Computed values

amorphous InGaZnO4, O atom (of a hydroxyl; neighbours Zn at 2.03 Å (which has 4 O), Zn at 2.07 Å (5 O), In at 2.35 Å (6 O); H at 0.970 Å; 0.97 Å from the defect) at interstitial H (charge +1; as a hydroxyl; nearest metals In at 2.5 Å, Zn at 2.5 Å, Zn at 2.5 Å, Ga at 2.8 Å and Zn at 3.1 Å), 1 eV smearing, energy calibration from the experimental ZnO peak position
functional: r2SCAN with a full core hole
remark: such values missed their lab check; a learned potential made the glass
leading-edge position of the O K-edge XAS at σ_abs = 0.25 Mb: 533.66 eV
O K-edge absorption centroid position in the 528–548 eV window: 539.00 eV
energy position of peak 1 of 2 in the O K-edge X-ray absorption near-edge structure: 536.1 eV
energy position of oxygen K-edge XANES peak 2 of 2: 540.2 eV

cubic Sc2O3, vacancy-hydrogen pair (Vac_Sc–H_i), charge 0, C1 symmetry, local vibrational mode: the 4th highest of 4, a bend or wag of H across its bond to O
functional: r²SCAN
remark: may lie within the host's longitudinal optical band
harmonic vibrational wavenumber: 739 cm⁻¹
harmonic wavenumber after ¹⁶O → ¹⁸O isotopic substitution of one oxygen atom 0.98 Å from the defect's hydrogen: 736 cm⁻¹

PtAl in #198, self-supporting film (orientation (100), thickness 0.73 nm), 6 at. layers, each face Al/Pt-term. and cut 0.92 Å above next Al/Pt layer, ordered N(ads) on top face, 4.2 at./nm², T = 300 K, I ∥ lower-conductance in-plane <100>
functional: PBEsol on rescaled r2SCAN geometries
remark: not checked against measurements
ballistic conductance divided by width (Gb/W): 2.99 G₀/nm
ballistic conductance per unit cross-sectional area: 0.317 ×10¹⁵ S/m²
Sharvin conductance per unit area relative to the bulk value: 1.52
conductivity ratio σ/σ_bulk assuming equal, constant relaxation times: 0.996
ballistic conductance relative to the clean film along the same crystal direction: 0.661

ZrO2 in the polar orthorhombic Pca2₁ phase with Al on 6.25% of the cation sublattice, layered by filling adjacent cation planes ⊥ b in turn, and charge-compensating vacancies on 1.56% of O sites, Zr30Al2O63 cell at zero stress, coherent polarization reversal along the Pbcm pathway, O ions moving across the cation planes
functional: DFT-LDA
remark: not checked against measurements
ferroelectric switching energy barrier: 143.6 meV per formula unit
energy difference between the reversed and initial states at fixed dopant positions: 0.1 meV per formula unit
half the switched polarization along c: 73.9 μC/cm2

m-HfO2, beryllium-for-hafnium substitution, q = -2, off-site relaxation to a geometry resembling Be_i + neighboring vacancy
functional: r2SCAN + T-matrix
remark: not checked against measurements; the defect's scattering is probably a little low; a charged defect's resonance can depend on the cell's size; the host's anharmonic force constants fit less well than usual
lowest resonant phonon-scattering frequency, sharp or broad, from the scattering phase shifts: 4.4 THz

perovskite BaTiO3 with 4 La for Ba and 4 Sc for Ti in 8 formula units, one quasi-random cell, stress-free
functional: r2SCAN+rVV10
remark: not checked against measurements
formation energy relative to 0.5 perovskite BaTiO3 + 0.5 perovskite LaScO3: 55.7 meV per formula unit

GaAs, zinc-vacancy pair (Zn_Ga–Vac_Ga), total spin moment of 1 μB in the -1 charge state and 0 μB in the -2 charge state
functional: DD-r2SCAN + one-dimensional multiphonon theory with HSE06 coupling
remark: the same atoms are lower as another defect; the spin is unsure; the pair isn't bound at some charges; from an extrapolated curve; other routes probably dominate; such values missed their lab check badly, and real capture can be far faster
direct multiphonon electron capture cross-section at 300 K, charge state -1: 2e-22 cm²

interstitial O near the interface of amorphous Al2O3 on amorphous SiO2, 0.1 Å into the amorphous SiO2 from interface 2, bonded to 1 Al + 1 O at charge +1, bonded to 3 Al at charge -2
functional: r²SCAN
remark: one site in one model; the same calculation in HSE06 missed its lab check
effective electron correlation energy, U_eff, of the defect in charge state -1: -0.14 eV

α-Al2O3 in R-3c, N on O's site, net spin 1 μB at charge +4 and 0 μB at charge +3
functional: HISS
remark: it has rearranged away from the named sites; the same atoms are lower as another defect; an unsure charge correction; such values missed their lab check
photoluminescence linewidth at 0 K for recombination of a conduction-band electron with the defect in charge state +4: 0.87 eV

intermediate in the aqueous oxidation of the Si-H bond of Si(OH)-H on an edge of a ten-atom cage cut from silicon and capped with H, as on a (100) face (a cluster model of silicon) by H2O2 with HF, 3 further explicit waters, etchant at 1 mol/L, its parts already together, multistep oxidation; at this point: adduct
functional: ωB97M-V/SMD//B3LYP-D4
Wiberg bond order (WBO) of the silicon–hydrogen bond to the leaving group: 0.89
intrinsic atomic orbital partial charge on the central silicon atom: 0.74 e
q_IAO(leaving H): -0.16 e

reaction Ir(CH2CHCHCH2)(Cp)* → Ir(cyclo[CCHCHCHCH])(CH2CHCHCH2)* + H* on Ir(111) precovered with 5.6 NH per nm², simulation cell of 1.61 nm² in the surface plane
functional: harmonic transition-state theory on rev-vdW-DF2
remark: this method missed its lab check on clean surfaces' barriers; the layer rearranges into a lower form than its reference; the layer has a lower arrangement that the search missed; counts from the reactant's rearranged layer; the top may be too high, as its layer is in a higher form than the reactant's; the search may have missed a lower arrangement of the layer; may be too fast, as any rise to the separated fragments isn't counted
log₁₀ of the forward rate constant kf (s⁻¹) at 200 °C: 6.8
log₁₀ of the forward rate constant kf (s⁻¹) at 300 °C: 7.8
log₁₀ of the forward rate constant kf (s⁻¹) at 400 °C: 8.5

In-Ga-O in the amorphous phase (In:Ga at. ratio 1:1), Ga atom (bonded to 4 O at 1.81 to 1.93 Å), quenched structure 5, no defects
functional: r²SCAN
remark: such values missed their lab check; a learned potential made the glass
⁷¹Ga quadrupole coupling C_Q (eQV_zz/h): -26.7 MHz
asymmetry parameter of the nuclear quadrupole interaction: 0.58

Rh in #225, cleavage along a (111) plane doped with Os at Rh sites, osmium sheet concentration 4.0/nm², equivalent to 1 in every 4 primitive planar cells, neutral supercell, split at an interlayer distance of 2.19 Å
functional: r²SCAN
remark: this method missed its lab check; r2SCAN probably overstates the clean faces' magnetism
change in relaxed cleavage energy per osmium atom (energy of segregation from the crystal to the cleaved surface, negative means embrittlement): 0.39 eV
relative shift of the relaxed separation work from the pure-crystal value: 5.5 %

gaseous InF(OH), name: fluoro(hydroxo)indium
functional: binary-encounter-Bethe (BEB) theory on Hartree-Fock orbitals with an ωB97M-V threshold
remark: this method missed its lab check
maximum of the total ionization cross section σ_ion(E) for electron collisions: 6.47 Å²

gas-phase dissociative electron attachment e⁻ + CrO2(OiPr)2 → CrO2(OiPr) + OiPr⁻
functional: B2GP-PLYP-D3(BJ)//ωB97X-D3(BJ)
remark: not checked against measurements; the double hybrid and the other functionals disagree; spin-contaminated
0 K thermochemical threshold energy: 4.21 eV

Bi on Zr's site in amorphous Ni50Zr50, mean over sites
functional: PBEsol on r2SCAN geometries
remark: the same calculation in r2SCAN missed its lab check; a learned potential made the glass; only 2 sites gave a value; sites were chosen for an easy hop of the host's atom
activation energy of the vacancy hop relative to that of Zr itself (difference in barriers minus vacancy binding): -0.09 eV

ZrO2 (polar orthorhombic Pca2₁) doped with La on 6.25% of the cation sublattice and charge-balanced by vacancies on 1.56% of O sites, polar-phase (001) in-plane lattice, ε∥ = +2%, this phase in its lowest-energy epitaxial orientation, single quasirandom Zr30La2O63 supercell
functional: HSE06 on r2SCAN+rVV10 geometries
remark: not checked against measurements
ΔE_HOMO relative to the polar Pca2_1 film, aligned at the anions: -0.01 eV
ΔE_CBM vs polar Pca21 film (anion alignment): 0.08 eV

amorphous Ga-Zn oxide (Ga:Zn = 1:5), O atom (bonded to 4 Zn; 2.94 Å from the defect) at an O vacancy holding one H (charge -1; as H on metal; the missing O was bonded to 4 Zn; nearest metals Zn at 1.6 Å, Zn at 1.8 Å, Zn at 2.1 Å, Zn at 2.3 Å and Zn at 3.1 Å)
functional: HSE06 on r2SCAN geometries
remark: such values missed their lab check; a learned potential made the glass; it may ionize in a larger cell; metals trap two of the electrons, and in HSE06 such forms are almost never as stable as charge +1
C_Q(¹⁷O): 2.85 MHz

gaseous InO2, name: indium dioxide
functional: binary-encounter-Bethe (BEB) theory on G0W0 levels//ωB97X-D3(BJ)
remark: not checked against measurements
electron energy at which the ionization cross section peaks: 92 eV

interstitial H in amorphous In-Ga-Sn oxide (In:Ga:Sn = 1:1:1)
functional: HSE06 (relaxed in HSE06)
remark: a learned potential made the glass; not checked against measurements
σ(Em,min) over sites, proton hop to another O, q = +1: 0.31 eV

V_O + 2F defect close to the HfSiO4/Si(001) interface, in amorphous HfSiO4, 0.4 Å from interface 1, where the upper (001) face of Si meets HfSiO4
functional: HSE
remark: one site in one model
net spin magnetic moment in charge state 0: 0.00 μ_B

rhombohedral LaAlO3 in R-3c, W on Al's site
functional: r2SCAN with HSE06 band edges
q_max (stable charge states): 3 e

β-Ga2O3, chlorine-zinc pair (Cl_O–Zn_Ga), charge +1, spin 1/2, on the Ga site with 4 O at a mean 1.84 Å and the O site with 3 Ga at a mean 1.91 Å, about C1 symmetry, nucleus: Ga with 4 O at 1.82 to 1.90 Å, 1.9 Å from the atom with the most spin
functional: PBEsol on HSE06 geometries
nuclear quadrupole coupling constant (NQCC) of gallium-69: 24.2 MHz
spin density integrated over the atom's Voronoi cell: -0.002 electrons

Cu in #225, cleavage along a (100) plane doped with Mn at Cu sites, manganese sheet concentration 3.92/nm², equivalent to 1 in every 4 primitive planar cells, neutral supercell, split at an interlayer distance of 1.79 Å
functional: PBEsol on rescaled r2SCAN geometries
remark: the same calculation in r2SCAN missed its lab check
change in relaxed cleavage energy per manganese atom (energy of segregation from the crystal to the cleaved surface, negative means embrittlement): 0.10 eV
relative shift of the relaxed separation work from the pure-crystal value: 1.7 %

pristine Co(0001), C atom (bonded to O and Co, and to 3 Co of the surface; one of 2 alike) of intact adsorbed CoCp(CO)2, 1.19 nm⁻² coverage
functional: r2SCAN on r2SCAN+rVV10 geometries
atoms-in-molecules (AIM) charge on C in the ground state: 0.43 e
Bader charge on C in the core-hole state, including the charge of the hole: -0.28 e
adsorbate Bader electron gain in the core-hole state (overstates charge transfer): 1.07

zinc-blende GaSb in F-43m, Si on Sb's site next to interstitial H, charge 0, C3v symmetry, local vibrational mode: the 2nd highest of 4, a bend or wag of H across its bonds to Si and Ga, 2-fold degenerate
functional: r²SCAN
remark: less sure, as it changed much with one k-point
harmonic vibrational wavenumber: 442 cm⁻¹
wavenumber ν̃ in the harmonic approximation (Si-30 replacing Si-28 on the defect's Si site): 440 cm⁻¹

amorphous In-Zn oxide (In:Zn = 5:1), O atom (bonded to 4 In; 3.58 Å from the defect) at interstitial H (charge +1; as a hydroxyl; nearest metals Zn at 2.5 Å, Zn at 2.5 Å, In at 2.7 Å, In at 2.7 Å and In at 2.8 Å)
functional: r²SCAN
remark: such values missed their lab check; a learned potential made the glass; the sign means little, as η is near 1
C_Q(¹⁷O): 1.02 MHz
asymmetry parameter of the nuclear quadrupole interaction: 0.96

SiH3CH3* on CO-precovered Si-terminated t-MoSi2(112) (9.7 CO per nm²), simulation cell of 1.24 nm² in the surface plane
functional: RPBE//rev-vdW-DF2
remark: the same calculation in rev-vdW-DF2 missed its lab check on clean surfaces; the surface itself rearranges; the layer rearranges into a lower form than its reference; an adsorbed state may be short-lived; the layer has a lower arrangement that the search missed; may include a further rebuilding of the surface
adsorbate binding energy (negative = attractive): 0.11 eV
shift in adsorption energy vs. the clean surface (positive if weaker): -0.03 eV

surface step Rh(CH2CHCH2)(CO)2* → Rh(CH2CCH2)(CO)2* + H* on the Si-terminated (011) facet of MnP-structured RhSi (axis convention b < a < c) at 12.6 Si/nm² precoverage, simulation cell of 1.58 nm² in the surface plane
functional: harmonic transition-state theory on r2SCAN+rVV10//rev-vdW-DF2
remark: the same calculation in rev-vdW-DF2 missed its lab check on clean surfaces' barriers; the barrier may be too high, as the path starts above the reactants' lowest state; the search may have missed a lower arrangement of the layer; may be too fast, as any rise to the separated fragments isn't counted
log₁₀ of the surface reaction probability per collision from the gas phase at 300 °C: -2.7

Si dangling bond (backed by three O) with added H near the interface of SiO2 on Si(001) under 1.5% biaxial compression, 3.3 Å into the a-SiO2 from interface 2
functional: HSE
remark: one site in one model; shallow levels aren't counted; a lower structure may be missing
Fermi-level-independent charge state within the band gap of Si: 0.00 e

otherwise H-terminated Si(110), band of the symmetric Ge-H stretch of GeH3 bonded to Ge (2 modes per cell) at the reacting site after the step Ge2H6(g) → GeH3* + GeH3* (at two bonded surface atoms (bare Ge and bare Ge)), lateral cell size 1.3 nm²
functional: rev-vdW-DF2
remark: the product may have lower forms
intensity-weighted average harmonic wavenumber: 2032 cm⁻¹

4H-SiC(0001), with one H on each top Si atom, band of the rock of CH3 bonded to N (mixed with the antisymmetric deformation of CH3 bonded to N; the highest in wavenumber of 3 such; 3 modes per cell) at the reacting site after the step Si-H* + Hf(NMe2)4 → Si-Hf(NMe2)3* + HNMe2, 1.0 nm² cell
functional: r2SCAN+rVV10
remark: the product may have lower forms
intensity-weighted average harmonic wavenumber: 1273 cm⁻¹